PBEsol on HSE06 geometries gives the H–Sc complex (H<sub>i</sub>–Sc<sub>Hf</sub>) in ordered Hf<sub>0.5</sub>Zr<sub>0.5</sub>O<sub>2</sub> (space group Pc) (polar orthorhombic phase, Hf and Zr in alternate (001) planes, charge -1, spin 1/2, about C1 symmetry, nucleus: Zr with 7 O at 2.04 to 2.29 Å, 3.55 Å from the atom with the most spin) (remark: hardly checked against measurements for such a metal; this charge is never the stable one; the orbital term is left out, and may be large; the isotropic part lacks core polarization) a Zr-91 spin-dipolar hyperfine constant A<sub>dip</sub> (A∥ = A<sub>iso</sub> + 2A_dip) of -0.67 MHz.

r2SCAN+rVV10 gives the Ir(111)/w-Al<sub>0.67</sub>Sc<sub>0.33</sub>N(0001)/Ir(111) capacitor in short circuit (8 cation planes thick, ordered alloy with zigzag chains of the rarer cation, fcc Ir strained to fit the film, abrupt single-domain model, polarized from bottom to top, with one N vacancy in the outermost layer at the bottom interface, one per 55 Å², neutral cell, planes counted from the interface that the polarization points away from) (remark: not checked against measurements) a layer-resolved defect-induced band shift vs. E<sub>F</sub> (cation layer 7) of -0.02 eV and a layer-resolved defect-induced band shift vs. E<sub>F</sub> (cation layer 8) of -0.01 eV.

HSE06 on r2SCAN geometries predicts that a Zn atom (bonded to 4 O at 1.91 to 2.12 Å) in amorphous multicomponent oxide with In, Ga and Zn cations in a mole ratio of 5:1:3 (quenched sample no. 6, free of defects) (remark: such values missed their lab check; a learned potential made the glass) has a C_Q(⁶⁷Zn) of 26.4 MHz.

PBEsol on HSE06 geometries predicts that the Zr–F complex (Zr<sub>La</sub>–F<sub>O</sub>) in hexagonal La<sub>2</sub>O<sub>3</sub> (space group P-3m1) (charge -1, spin 1/2, on the O site with 6 La at a mean 2.73 Å, about C1 symmetry, nucleus: La with 7 O at 2.31 to 2.78 Å, 6.68 Å from the atom with the most spin) (remark: the cell is far too small for this state; the isotropic part lacks core polarization) has an A<sub>iso</sub>(¹³⁹La) of 21.2 MHz and an anisotropic ¹³⁹La hyperfine coupling constant b (A∥ = a + 2b) of -0.35 MHz.

r2SCAN+rVV10 predicts that wurtzite ZnO co-doped with Na (8.33% of cation sites) and Sc (8.33% of cation sites) (stress-free, Zn<sub>40</sub>Na<sub>4</sub>Sc<sub>4</sub>O<sub>48</sub> SQS supercell, one configuration, monodomain) (remark: not checked against measurements) has an elastic stiffness C<sub>11</sub> of 189 GPa, an elastic stiffness C<sub>12</sub> of 123 GPa, an elastic stiffness C<sub>13</sub> of 106 GPa, an elastic stiffness C<sub>33</sub> of 163 GPa and an elastic stiffness C<sub>44</sub> of 35 GPa.

rev-vdW-DF2 gives the SnSSe-on-PtSe<sub>2</sub> bilayer, AbC CbA stacked, with the SnSSe layer ordered S-Sn-Se upward (stacking listed bottom to top, anions in uppercase, layers strained to a common in-plane lattice constant) (remark: not checked against measurements; rough, as the gap is nearly or fully closed) an electrostatic potential jump from the vacuum below to the vacuum above of 322.5 mV.

hybrid DFT (HSE06) gives the vacancy–La complex (Va<sub>O</sub>–La<sub>Zr</sub>) in monoclinic ZrO<sub>2</sub> (space group P2<sub>1</sub>/c) (charge 0, spin 1/2, on the O site with 3 Zr at a mean 2.09 Å, about C1 symmetry, nucleus: Zr with 7 O at 2.04 to 2.29 Å, 3.46 Å from the atom with the most spin) (remark: hardly checked against measurements for such a metal; much of the isotropic part may be the PAW potential's error; the isotropic part is numerically unsure by about 3 MHz; the orbital term is left out, and may be large; the isotropic part lacks core polarization) a smallest-magnitude principal value of the ⁹¹Zr hyperfine tensor of -7.27 MHz, an intermediate-magnitude principal value of the ⁹¹Zr hyperfine tensor of -7.89 MHz and an A(⁹¹Zr) principal value (largest in magnitude) of -9.56 MHz.

DFT (r2SCAN) gives a suspended (001)-oriented film, 0.57 nm in thickness, of tetragonal TaP (space group I4<sub>1</sub>md) (non-symmetric slab, 4 layers of atoms, tantalum-terminated upper face decorated with ordered chlorine adatoms (9 nm⁻²), at 300 K, current parallel to the less resistive <100> axis in the film plane) (remark: not checked against measurements; for the clean film: magnetic here, unlike the bulk, perhaps spuriously; for the clean film: functionals differ widely on its moments) a ballistic conductance relative to the clean film along the same crystal direction of 2.14.

r2SCAN+rVV10//rev-vdW-DF2 gives Zr(C2H4)CpCl2 adsorbed on Al-terminated D023-ZrAl3(110) (remark: the same calculation in rev-vdW-DF2 missed its lab check) a formation energy referenced to solid Zr and gas-phase CH<sub>4</sub>, HCl and H<sub>2</sub> of 2.29 eV.

rev-vdW-DF2 predicts that a 3-atom Ni cluster on hydroxylated monoclinic HfO2(-111), with 2.3 terminal OH and 2.3 bridging OH per nm² (lowest form found, unreacted with the surface) (remark: the same calculation in r2SCAN+rVV10 missed its lab check; rests on an intact structure that is metastable against reacting with the surface; the program warned about an electronic state) has a mean adsorption energy per atom relative to free atoms (positive = exothermic) of 3.01 eV.

r2SCAN-D4//ωB97X-D3(BJ) gives the gas-phase ligand exchange via proton transfer RhCl3 + (CH3)2NNH2 → Rh(CH3N(CH3)NH)Cl2 + HCl (remark: the same calculation in ωB97M-V missed its lab check on transition metals' reaction enthalpies; a ground state's spin is unsure) a reaction enthalpy ΔH<sub>r</sub> (298 K) of -111.1 kJ/mol.

PBEsol on HSE06 geometries predicts that a Zn dopant on a Ge site (Zn<sub>Ge</sub>) in rutile GeO<sub>2</sub> (charge +1, spin 3/2, about C2h symmetry, nucleus: Ge with 6 O at 1.82 to 1.93 Å, 1.93 Å from the atom with the most spin, mean of 2 alike) (remark: another electronic state than HSE06's; not a gapped ground state in this method) has an e²qQ/h of ⁷³Ge of 16.5 MHz and a net spin within the atom's Voronoi cell of -0.005 electrons.

HSE06-D3(BJ)//r2SCAN+rVV10 with a ωB97M-V cluster correction gives the etch step (*N)SiF3 + Cl(g) → *N• + SiClF3(g) (Cl• breaking the last Si-N back bond, from the Si side; once the site has reacted with 2 HF) on β-Si3N4(0001) with 6.0 F and 6.0 NH per nm² (1.50 nm² cell) (remark: r2SCAN+rVV10 missed its lab check on barriers; semilocal DFT tends to lower or remove radicals' barriers) an E<sub>a</sub>,rev (from the adsorbed products) of 0.53 eV.

ωB97M-V/SMD//B3LYP-D4 predicts that the aqueous cleavage of the Si-Ge bond of Si(OH)3-Ge(SiH3)3 (a cluster model of SiGe) by F⁻ (3 further explicit waters, etchant at 1 mol/L, associative path) (remark: this method missed its lab check) has an electronic energy of the reactant complex relative to the isolated reactants of -61.0 kJ/mol, an electronic energy of the first transition state (Si-F bond formation) relative to the separated reactants of -45.3 kJ/mol, an electronic energy of the first intermediate (adduct) relative to the separated reactants of -63.7 kJ/mol, a TS2 electronic energy (Si-Ge bond breaks, vs. free reactants) of -59.9 kJ/mol, an electronic energy of the second intermediate (bond cleaved, new group on the central atom) relative to the separated reactants of -101.5 kJ/mol and a ΔE(TS3, H transfer) relative to isolated reactants of -62.3 kJ/mol.

PBE0-D3(BJ)//ωB97X-D3(BJ) gives the gas-phase reaction In(CH<sub>3</sub>)I<sub>2</sub> + HI → InI<sub>3</sub> + CH<sub>4</sub> a reaction enthalpy ΔH<sub>r</sub> (298 K) of -144.1 kJ/mol.

r2SCAN-D4//ωB97X-D3(BJ) predicts that the gas-phase dissociative electron attachment e⁻ + S(NHMe)(NEtMe) → S(NEtMe) + NHMe⁻ (remark: not checked against measurements) has a minimum energy thermochemically required for the reaction at 0 K of 1.73 eV.